- a-InGaZnO (In:Ga:Zn = 10:1:1), 60 In atoms, defect-free, quenched sample 5: DFT-r2SCAN (remark: not checked against measurements; a learned potential made the glass) standard deviation over atoms of the initial-state In 1s shift 0.29 eV, lowest initial-state In 1s binding-energy shift (relative to their mean) -0.58 eV, highest initial-state In 1s binding-energy shift (relative to their mean) 0.70 eV